Task: estimate the PET-OMAD-S (machine-learned potential) result for AgCuAl (space group C2/m, monoclinic).
Answer: ΔH<sub>f</sub> -0.09 eV atom⁻¹

Task: estimate the BLYP result for MoNbSi<sub>4</sub> (space group Amm2, orthorhombic) (remark: doubtful: it includes the strain energy of another functional's geometry).
Answer: ΔH<sub>f</sub> 0.11 eV atom⁻¹

Q: What does LDA give for Cu<sub>3</sub>Al (space group Pmmn, orthorhombic) (remark: doubtful: it includes the strain energy of another functional's geometry)?
A: The ΔH<sub>f</sub> is -0.22 eV atom⁻¹.
In experiments on Cu3Al (phase not stated), the formation enthalpy is -0.182 eV/atom (298 K).

Q: What does vdW-DF-C09 give for Ca<sub>2</sub>BiTaO<sub>6</sub> (space group P2<sub>1</sub>/c, monoclinic)?
A: The ΔH<sub>f</sub> is -2.72 eV atom⁻¹.

Q: What does SevenNet-0 (machine-learned potential) give for collapsed tetragonal CaFe<sub>2</sub>As<sub>2</sub>?
A: The ΔH<sub>f</sub> is -0.58 eV atom⁻¹.

Task: estimate the LDA result for In<sub>2</sub>YAlN<sub>4</sub> (space group P3m1, trigonal) (remark: doubtful: it includes the strain energy of another functional's geometry).
Answer: ΔH<sub>f</sub> -0.87 eV atom⁻¹

Task: estimate the revPBE result for ordered Hf<sub>0.5</sub>Zr<sub>0.5</sub>NF (space group P-4m2, tetragonal).
Answer: ΔH<sub>f</sub> -2.41 eV atom⁻¹

Task: estimate the LAK result for HfZrSnS6 (space group P3m1) (remark: doubtful: it includes the strain energy of another functional's geometry).
Answer: ΔH<sub>f</sub> -1.39 eV atom⁻¹